VFe<sub>2</sub>Pt<sub>6</sub> intermetallic (space group #69); r²SCAN + spin-orbit coupling; MCA constant 2.15 MJ/m³; magnetocrystalline anisotropy (MCA) 0.58 meV per magnetic atom; anisotropy field 9.9 T; magnetic hardness parameter κ 3.00; theoretical maximum energy product 60 kJ/m³; spin part of the magnetisation 0.55 T
hafnium carbide Hf<sub>6</sub>C (space group #162); r2SCAN meta-GGA; lightness (L*) 78; CIE 1976 a* coordinate -2; CIELAB yellow-blue coordinate b* 0.00; C* value in CIELAB color space 2
rubidium manganese oxide RbMn<sub>4</sub>O<sub>8</sub> (space group #12); r²SCAN+U; formation energy per atom -1.95 eV atom⁻¹
ZrBr<sub>2</sub>Cl<sub>2</sub> (space group #13); r²SCAN+rVV10; cell volume per atom 29.8 A^3/atom
europium indium fluoride EuInF<sub>6</sub> (space group #225); r²SCAN shifted to the HSE06 gap; energy at which direct absorption first reaches 10 per micrometre 7.76 eV; direct contribution to the absorption coefficient at 589 nm 0.00 per μm; photovoltaic efficiency limit of a 0.5 μm film from direct optical transitions 0.0 %
Eu2IrH5 (space group I4mm); r2SCAN meta-GGA; valence-band hole effective mass within the ab plane 34 m0
SrMgIn<sub>2</sub>Ga intermetallic (space group #119); r2SCAN meta-GGA; R(450 nm) 59 %; R(550 nm) 63 %; R(633 nm) 62 %; R(650 nm) 61 %
KAu<sub>3</sub>Sn<sub>3</sub> intermetallic (space group #59); r2SCAN meta-GGA; Fermi-level density of states g(E<sub>F</sub>) in the presence of SOC 0.36 per eV per atom
strontium uranium oxide Sr<sub>2</sub>UO<sub>5</sub> (space group #14); r2SCAN meta-GGA; conduction-band effective mass 35.00 m0
cobalt ruthenium oxide CoRuO<sub>4</sub> (space group #109), 99Ru Mössbauer spectroscopy; r2SCAN meta-GGA; Ru isomer shift relative to Ru metal -0.01 mm/s; Ru quadrupole coupling constant 1.15 mm/s; electric field gradient V<sub>zz</sub> at Ru 14.8 ×10²¹ V/m²; η of the EFG at Ru 0.96
Ba<sub>2</sub>NiCuIn<sub>6</sub> intermetallic (space group #166); r2SCAN meta-GGA; formation energy per atom -0.35 eV atom⁻¹
TiPt<sub>3</sub>Al<sub>2</sub> intermetallic (space group #164); r2SCAN meta-GGA; formation energy per atom -0.99 eV atom⁻¹
C<sub>6</sub>H<sub>4</sub>S<sub>4</sub> (space group #14); r²SCAN+rVV10; nearest-neighbour C–H distance 1.08 Å; shortest C–C bond length 1.34 Å; nearest-neighbour C–S distance 1.74 Å
SrCaSn6 (space group R-3m); r2SCAN meta-GGA; ⟨q<sub>Bader</sub>⟩(Sr) 1.34 e; ⟨q<sub>Bader</sub>⟩(Ca) 1.37 e; ⟨q<sub>Bader</sub>⟩(Sn) -0.45 e
ZrVMn intermetallic (space group #74); r2SCAN meta-GGA; elastic tensor component C<sub>11</sub> 224 GPa; elastic tensor component C<sub>12</sub> 46.5 GPa; elastic tensor component C<sub>13</sub> 45.2 GPa; elastic tensor component C<sub>22</sub> 207 GPa; elastic tensor component C<sub>23</sub> 79.0 GPa; elastic tensor component C<sub>33</sub> 169 GPa
scandium hafnium rhodium boride Sc<sub>2</sub>HfRh<sub>5</sub>B<sub>2</sub> (space group #127); r2SCAN meta-GGA; Hf quadrupolar coupling magnitude 88.0 MHz; highest Hf NQR frequency 18.9 MHz; electric field gradient V<sub>zz</sub> at B -0.32 ×10²¹ V/m²; η of the EFG at B 0.33; B quadrupolar coupling magnitude 0.317 MHz; highest B NQR frequency 0.161 MHz